First-principles data

formula, system, functional, remark, intensity-weighted band center in the harmonic approximation [cm-1]
α-cristobalite SiO₂(101) slab bearing 4.9 single silanols (≡Si-OH) per square nanometer of surface, "band of the Si-O stretch of OH bonded to Si (mixed with the symmetric N-C stretch of CH3 bonded to N; the higher in wavenumber of 2 such; 2 modes per cell) at the reacting site after the step O-H* + Mo(NMe2)4 → O-Mo(NMe2)3* + HNMe2, supercell cross-section 1.6 nm²", rev-vdW-DF2, such values missed their lab check in r2SCAN+rVV10; the product may have lower forms, 931